Simulation summary

Formula; Case; Functional; Remark; Quadrupole coupling C_Q of ¹⁷O [MHz]
low-density a-InGaZnO4 (ρ = 4.75 g/cm³); "O atom (bonded to 1 In and 2 Ga; 2.53 Å from the defect) at an O vacancy (charge +2; the missing O was bonded to 2 Ga and 1 Zn; nearest metals Ga at 2.5 Å, Ga at 2.9 Å, Zn at 3.0 Å, Ga at 3.6 Å and In at 3.8 Å)"; HSE06 on r2SCAN geometries; "such values missed their lab check; a learned potential made the glass"; 5.77